Simulation summary

Calculations on AgCuCdSnSe2S2 (P1) with rev-vdW-DF2 (remark: doubtful: it includes the strain energy of another functional's geometry) yield a ΔE_mix vs. I-4 AgCuCdSnSe4 and I-4 AgCuCdSnS4 of 1.233 meV/atom.